- BaO6PbSn2 (Pmm2, orthorhombic), biaxially strained by -1.5% in the (010) plane: r2SCAN meta-GGA (remark: doubtful) hole effective mass m_h* harmonically averaged over directions 1.355 mₑ
- AgMg3Y4 (P4/mmm, tetragonal), biaxially strained by -1.5% in the (110) plane: MS-B86bl computed electronic band gap 0.00 eV